Simulation summary

Task: estimate the PBEsol result for MgNiSn2O6 (space group #146) (moments aligned ferromagnetically).
Answer: total magnetic moment per atom 0.20 μB per atom

Task: estimate the r2SCAN result for OsCl2F6 (space group #148).
Answer: total magnetic moment per atom 0.22 μB per atom